DFT results

When an O atom (bonded to 3 Ga at 1.84 to 1.95 Å) (the lower in coupling of 2 such) in amorphous indium gallium oxide with an atomic In:Ga ratio of 1:5 (quenched, defect-free, sample ID 7) is calculated with r²SCAN (remark: such values missed their lab check; a learned potential made the glass), the quadrupole coupling C_Q of ¹⁷O is 5.14 MHz and the field-gradient asymmetry η is 0.15.
When the (V_Mo + N_i) complex in Al8Mo3 (C2/m) (Mo vacancy at the 4i site, β = 101°) is calculated with r2SCAN + defect scattering theory (remark: not checked against measurements; only the initial slope, as a whole at.% may add far less; may not be converged with the cell's size), the residual resistivity in the dilute limit (averaged over directions) is 3800 μΩ cm per at.%, the residual resistivity in the dilute limit (along a) is 3030 μΩ cm per at.%, the residual resistivity in the dilute limit (along b) is 5900 μΩ cm per at.% and the residual resistivity in the dilute limit (along c) is 2770 μΩ cm per at.%.